Calculated properties

- one C atom replacing Si in the vicinity of the SiO$_2$/4H-SiC(11$\bar{2}$0) interface, distance to interface 2 = 2.0 Å, in a-SiO$_2$, nearest neighbors 1 × C, 3 × O: HSE06 (remark: one site in one model; its depth differs with its charge) net magnetic moment (spin only) in charge state +2 0.00 μ_B, shortest bond length of the C atom, to O, charge state +2 1.291 angstrom, intrinsic atomic orbital (IAO) partial charge of C in charge state +2 0.64 e